loss of H from the side group of cyclo[C(CH(CH₃)₂)CHCHC(CH₃)(O)CHCH]* to the surface, giving cyclo[C(C(CH₃)₂)CHCHC(CH₃)(O)CHCH]* + H*, on Ru(101̄1) was studied in harmonic transition-state theory on r²SCAN+rVV10//rev-vdW-DF2 (remark: the same calculation in rev-vdW-DF2 missed its lab check on barriers), where its log10 k_fwd (s⁻¹) at 200 °C equals 12.5, its log10 k_fwd (s⁻¹) at 300 °C equals 12.5, its log10 k_fwd (s⁻¹) at 400 °C equals 12.5 and its log10(k_rev/s⁻¹) at 300 °C, per site at unit coverages equals 6.6. MoO₂Cl₂(ads) → MoO₂Cl(ads) + Cl(ads) on Mo(110) at an O precoverage of 6.2 nm⁻² (1.12 nm² cell) was studied in harmonic transition-state theory on r²SCAN+rVV10//rev-vdW-DF2 (remark: the same calculation in rev-vdW-DF2 missed its lab check on clean surfaces' barriers; the layer rearranges into a higher form than its reference, and a lower one may exist; an adsorbed state may be short-lived; it may split as it lands; no saddle, and the path may rise further; may be too fast, as any rise to the separated fragments isn't counted), where its log10 k_fwd (s⁻¹) at 200 °C equals 12.1, its log10 k_fwd (s⁻¹) at 300 °C equals 12.2 and its log10 k_fwd (s⁻¹) at 400 °C equals 12.2.